According to r²SCAN, the (10-10) facet of GaPdU in P-62m (top layer a half layer of Ga, then GaPdU) has a work function of 3.66 eV.

According to r²SCAN, the (110) facet of Ni4SnZr in F-43m (top layer ZrNi2Sn, then 2 Ni) has a work function of 4.11 eV.

According to r²SCAN, the (10-11) surface of Ba3O2S in P-3m1 (ending in half a plane of S over Ba, from the bulk band edges) has an electron affinity of 2.05 eV.

At the r2SCAN with HSE06 band edges level, a vacant Al site in ordered Ga0.875Al0.125P in F-43m (defect formation energy minimized over growth conditions) (remark: further charges may be stable) shows a formation energy with Fermi level in mid gap of 3.00 eV.

According to r2SCAN with HSE06 band edges, a vacant Cd site in ordered Mg0.75Cd0.125Zn0.125O in P4/mmm (remark: further charges may be stable) has a unpaired electrons (charge -1) of 1 and a unpaired electrons (charge -2) of 0.00.

According to r2SCAN+rVV10 with HSE06 band edges, a Cr-for-Y substitution in AuS2Y in R-3m has a transition level above valence band (0/-1) of 2.28 eV and a transition level below conduction band (0/-1) of 0.48 eV.

At the r²SCAN level, the complex formed by a La-for-Al substitution and a Si-for-Al substitution in corundum (Al2O3) (remark: some electrons of La_Al–Si_Al(-3) may be the host's own; some electrons of Si_Al(-3) may be the host's own) shows a binding energy (positive if they attract) (La_Al(0) + Si_Al(-3) → La_Al–Si_Al(-3)) of 1.20 eV.

According to r2SCAN+rVV10 with HSE06 band edges, a vacant S site in ordered WSe0.5S1.5 in Pm (Wyckoff position 1b at (0.33, 0.5, 0.24), most favourable chemical potential limit for the defect) has a formation energy with Fermi level at valence band top (charge 0) of 1.85 eV, a formation energy with Fermi level at valence band top (charge -1) of 2.87 eV and a formation energy with Fermi level at valence band top (charge -2) of 4.45 eV.